Calculated properties

formula, case, method, remark, ¹⁷O quadrupolar coupling constant C_Q [MHz]
InGaZnO4 with an amorphous structure, "O atom (bonded to 1 In, 1 Ga and 2 Zn at 1.84 to 2.30 Å), sample 1, generated by quenching, no defect introduced", LAK on r2SCAN geometries, such values missed their lab check; a learned potential made the glass, -3.46